DFT results

1. OH-terminated a-MoO3 (4.1 OH/nm²) as a model for molybdenum native oxide, reaction O-H* + Hf(NMe2)4 → O-Hf(NMe2)3* + HNMe2 (Hf(NMe2)4 = tetrakis(dimethylamido)hafnium) at a full inhibitor layer of (dimethylamino)trimethylsilane (bound by SiMe3(NMe2) + H* → SiC3H9* + C2H7N; 2.7 per nm²), less one molecule per cell,, 1.46 nm² cell: r²SCAN+rVV10 (remark: not checked against measurements; one patch of a glass that a learned potential made) reaction energy (from the separated reactants to the adsorbed products) -1.93 eV, reaction energy (from the separated reactants to the separated products) -1.44 eV
2. the reaction EtCpH* → (EtCp)* + H* on Ni/Si-terminated NiSi(010) (axes b < a < c), EtCpH: 1-ethylcyclopentadiene: r²SCAN+rVV10//rev-vdW-DF2 (remark: not checked against measurements) reaction energy (each species adsorbed separately) -0.05 eV
3. Na2Si2O5 with an amorphous structure, reaction Si-O + H2O → Si-OH + H-O of one molecule with one Si-O bond, at one 1.57 Å bond picked for a low transition state, with the attacked Si bonded to 4 O, and the leaving O to 1 Si and 3 Na at angles of 92°, 100° and 147° to the bond: r²SCAN+rVV10 (remark: this method missed its lab check on reaction energies; a learned potential made the glass; other bonds change too; the search is unsure in glasses with a metal; the attacked bond doesn't fully break) reaction energy (from the free gas and the empty glass, negative if favourable) -0.86 eV
4. the reaction HCHO* → CH2* + O* on Ru(10-15): rev-vdW-DF2 (remark: not checked against measurements) reaction energy (each species adsorbed separately) -0.94 eV